DFT results

Q: What does DFT (PBEsol) give for Ag2ZnSnTe4 [I-42m]?
A: The GH is 14.75 GPa, the VRH Young's modulus is 40.05 GPa, the elastic stiffness c11 is 58.03 GPa, the elastic stiffness c12 is 39.90 GPa, the elastic stiffness c13 is 41.01 GPa and the elastic stiffness c33 is 60.48 GPa.

Task: estimate the MACE-MPA-0 (machine-learned potential) result for Ni2AgTa [No. 139].
Answer: GH 66.05 GPa, VRH Young's modulus 177.5 GPa, elastic stiffness c11 244.0 GPa, elastic stiffness c12 135.6 GPa, elastic stiffness c13 177.5 GPa and elastic stiffness c33 242.6 GPa

Task: estimate the rigid-ion Morse (force field) result for MgBa3O4 [No. 65].
Answer: GH 25.11 GPa, VRH Young's modulus 65.47 GPa, ν (Hill average) 0.303, longitudinal wave velocity of the polycrystalline aggregate 3.942 km/s, polycrystalline shear wave velocity 2.094 km/s and ΘD (elastic) 265.2 K

Q: What does PET-OMAD-S (machine-learned potential) give for TaHfVC3 [No. 44]?
A: The GH is 157.6 GPa, the VRH Young's modulus is 393.6 GPa, the ν (Hill average) is 0.249, the longitudinal wave velocity of the polycrystalline aggregate is 6.379 km/s, the polycrystalline shear wave velocity is 3.689 km/s and the ΘD (elastic) is 553.8 K.

Q: What does MACE-MPA-0 (machine-learned potential) give for ordered Mg0.4Zn0.6S0.4Te0.6 [No. 44]?
A: The GH is 18.53 GPa, the VRH Young's modulus is 48.38 GPa, the maximum zone-centre phonon frequency ω_max of the modelled cell is 304.0 cm^-1, the ν (Hill average) is 0.306, the longitudinal wave velocity of the polycrystalline aggregate is 3.966 km/s and the polycrystalline shear wave velocity is 2.099 km/s.

Task: estimate the PET-OMat-S (machine-learned potential) result for AuV2 [No. 12].
Answer: GH 54.48 GPa, VRH Young's modulus 146.4 GPa, ν (Hill average) 0.344, longitudinal wave velocity of the polycrystalline aggregate 4.536 km/s, polycrystalline shear wave velocity 2.214 km/s and ΘD (elastic) 301.1 K

Task: estimate the PET-OMat-S (machine-learned potential) result for GaPd4 [No. 65].
Answer: GH 40.05 GPa, VRH Young's modulus 109.7 GPa, ν (Hill average) 0.369, longitudinal wave velocity of the polycrystalline aggregate 4.377 km/s, polycrystalline shear wave velocity 1.992 km/s and ΘD (elastic) 263.7 K

Task: estimate the DFT (r2SCAN) result for ZrO2 [No. 137] (P = 15 GPa).
Answer: GH 112.1 GPa, VRH Young's modulus 294.3 GPa, elastic stiffness c11 467.6 GPa, elastic stiffness c12 285.0 GPa and elastic stiffness c13 113.5 GPa
In experiments on ZrO2 (P42/nmc) at ambient pressure, the Young's modulus is 205 GPa (298 K, partially stabilised with 3 mol% Y2O3). In experiments on ZrO2 (monoclinic, P21/c) at ambient pressure, the shear modulus is 96 GPa (polycrystal, 298 K).

Q: What does DFT (PBEsol) give for ordered Sr0.5Ca0.5AuP [No. 164]?
A: The GH is 42.53 GPa, the VRH Young's modulus is 107.5 GPa, the elastic stiffness c11 is 180.5 GPa, the elastic stiffness c12 is 75.61 GPa, the elastic stiffness c13 is 33.74 GPa and the elastic stiffness c33 is 92.08 GPa.

Task: estimate the DFT (r2SCAN) result for Ag2S [P212121].
Answer: GH 17.19 GPa, VRH Young's modulus 48.20 GPa, ν (Hill average) 0.402, longitudinal wave velocity of the polycrystalline aggregate 3.733 km/s, polycrystalline shear wave velocity 1.514 km/s and ΘD (elastic) 193.7 K
As measured, Ag2S (α, monoclinic, P21/c) has a Debye temperature of 70 K.

Task: estimate the PET-OMat-S (machine-learned potential) result for FeCo2MnN [No. 123].
Answer: GH 80.76 GPa, VRH Young's modulus 210.5 GPa, elastic stiffness c11 307.7 GPa, elastic stiffness c12 122.0 GPa, elastic stiffness c13 99.90 GPa and elastic stiffness c33 348.4 GPa

Task: estimate the PET-OMat-S (machine-learned potential) result for ZrTa2N3 [No. 190].
Answer: GH 157.8 GPa, VRH Young's modulus 395.2 GPa, elastic stiffness c11 452.3 GPa, elastic stiffness c12 177.9 GPa, elastic stiffness c13 145.5 GPa and elastic stiffness c33 558.5 GPa

Task: estimate the PET-OMat-S (machine-learned potential) result for AgCuSb [No. 129].
Answer: GH 23.29 GPa, VRH Young's modulus 63.90 GPa, elastic stiffness c11 100.2 GPa, elastic stiffness c12 68.63 GPa, elastic stiffness c13 70.66 GPa and elastic stiffness c33 135.4 GPa

Q: What does PET-OMat-S (machine-learned potential) give for GaB4P5 [No. 160]?
A: The GH is 103.7 GPa, the VRH Young's modulus is 244.3 GPa, the elastic stiffness c11 is 257.3 GPa, the elastic stiffness c12 is 40.13 GPa, the elastic stiffness c13 is 58.45 GPa and the elastic stiffness c33 is 318.2 GPa.

Q: What does DFT (PBEsol) give for ordered Ag2Si0.5Ge0.5Te3 [No. 8]?
A: The GH is 13.79 GPa, the VRH Young's modulus is 37.83 GPa, the ν (Hill average) is 0.372, the longitudinal wave velocity of the polycrystalline aggregate is 3.354 km/s, the polycrystalline shear wave velocity is 1.515 km/s and the ΘD (elastic) is 163.9 K.

Q: What does PET-OMAD-S+D3(BJ) (machine-learned potential) give for SnHfO3 [R3m]?
A: The GH is 55.88 GPa, the VRH Young's modulus is 146.5 GPa, the maximum zone-centre phonon frequency ω_max of the modelled cell is 812.3 cm^-1, the ν (Hill average) is 0.311, the longitudinal wave velocity of the polycrystalline aggregate is 4.948 km/s and the polycrystalline shear wave velocity is 2.592 km/s.